First-principles data

Task: estimate the HSE06 hybrid DFT result for H_i–Al_Ge in diamond-cubic Ge (at the experimental lattice constant, q = 0, point group Cs) (remark: the cell may be too small).
Answer: bond length r(H–Ge) at the defect centre (64-site cell, one-point Brillouin-zone sampling) 1.597 Å and bond length r(Al–H) at the defect centre (64-site cell, one-point Brillouin-zone sampling) 1.697 Å